{"compound": "Pb3Cd2Se5", "space_group": "R-3m, rhombohedral", "method": "HSE06", "calculated band gap E_g [eV]": 1.09}
{"compound": "K2VCl5Br", "space_group": "I4mm, tetragonal", "system": "in the unit cell of Tl2VCl5Br", "method": "vdW-DF2", "calculated band gap E_g [eV]": 0.00}
{"compound": "calcium magnesium oxide", "space_group": "Pmmn, orthorhombic", "method": "LDA", "calculated band gap E_g [eV]": 4.21}
{"compound": "Cs2NaLaF6", "space_group": "I4/m, tetragonal", "system": "in the unit cell of Rb2NaLaF6", "method": "HSE06", "calculated band gap E_g [eV]": 9.09}
{"compound": "CoZrNi2Si4", "space_group": "Pmm2, orthorhombic", "method": "PBEsol", "calculated band gap E_g [eV]": 0.00}
{"compound": "ZrV2N", "space_group": "Cmmm", "system": "at 10 GPa", "method": "PBEsol", "calculated band gap E_g [eV]": 0.00}
{"compound": "Ag3CrF7", "space_group": "Cm, monoclinic", "method": "PBEsol+DMFT", "calculated band gap E_g [eV]": 0.00}
{"compound": "La2Y4Au4ZnAgIn6", "space_group": "Imm2, orthorhombic", "method": "HISS", "calculated band gap E_g [eV]": 0.00}
{"compound": "Bi2FeScO6", "space_group": "P4/mmm", "system": "on the lattice of Bi2FeAlO6", "method": "r2SCAN", "calculated band gap E_g [eV]": 0.00}
{"compound": "Mg3Cd2ZnTe6", "space_group": "P3m1, trigonal", "method": "HSE06", "calculated band gap E_g [eV]": 1.93}
{"compound": "SnS2O8", "space_group": "C2/m, monoclinic", "system": "P = 1 GPa", "method": "rev-vdW-DF2", "calculated band gap E_g [eV]": 2.86}
{"compound": "Hf2TiS5Se", "space_group": "P3m1, trigonal", "system": "in the unit cell of Hf2SnS5Se", "method": "HSE06+D3(BJ)", "calculated band gap E_g [eV]": 0.96}
{"compound": "La2SnN2Se2", "space_group": "I4/mmm, tetragonal", "method": "HSE06", "calculated band gap E_g [eV]": 1.24}
{"compound": "HfTiVTe6", "space_group": "P3m1, trigonal", "method": "HSE06+D3(BJ)", "calculated band gap E_g [eV]": 0.00}
{"compound": "LiSc2OsO6", "space_group": "P21/c, monoclinic", "system": "(001) plane strained biaxially by +1.5%, remaining dimensions unchanged", "method": "GW (G₀W₀@r2SCAN)", "calculated band gap E_g [eV]": 1.96}
{"compound": "tantalum pentoxide", "space_group": "Pbam, orthorhombic", "system": "uniaxial [100] strain of -1%", "method": "HSE06@PBE", "calculated band gap E_g [eV]": 4.88, "experimental value": "unstrained Ta2O5 (phase not stated): band gap 4.2 eV (300 K)"}
{"compound": "PtBiSn6", "space_group": "R-3", "method": "HSE06", "calculated band gap E_g [eV]": 0.00}
{"compound": "SrCu2O2", "space_group": "I41/amd", "system": "+1.5% biaxial strain in the (110) plane, other dimensions held", "method": "PBEsol", "calculated band gap E_g [eV]": 1.72, "experimental value": "unstrained SrCu2O2 (I41/amd): band gap 3.3 eV (298 K)"}
{"compound": "tin sesquiselenide", "space_group": "R-3, rhombohedral", "method": "r2SCAN", "calculated band gap E_g [eV]": 0.00}
{"compound": "Hf2Ti2Mn3Ir", "space_group": "Pmmm, orthorhombic", "system": "(100) plane strained biaxially by +1.6%, remaining dimensions unchanged", "method": "PBEsol", "calculated band gap E_g [eV]": 0.00}
{"compound": "Ba9Ge4O", "space_group": "I4/m, tetragonal", "method": "HSE06", "calculated band gap E_g [eV]": 0.39}
{"compound": "Ti2SnPtS8", "space_group": "P2/m", "system": "-0.5% biaxial strain in the (001) plane", "method": "HSE06+D3(BJ)", "calculated band gap E_g [eV]": 0.61}
{"compound": "HfZr4Se5Te5", "space_group": "P3m1", "method": "LDA", "calculated band gap E_g [eV]": 0.00}
{"compound": "Cu6V2S4TeSe3", "space_group": "Cm, monoclinic", "system": "biaxial ε_∥ = +1%, (001) plane", "method": "PBEsol", "calculated band gap E_g [eV]": 0.72}